## CrVO₄ in Cmcm, No. 63, temperature: 300, grain: 50
Boltzmann equation in PET-OMat, on a structure that the potential relaxed and DFT didn't results
average lattice thermal conductivity at 300 K for a grain size of 50 nm (BTE, machine-learning potential): 10.51 W m-1 K-1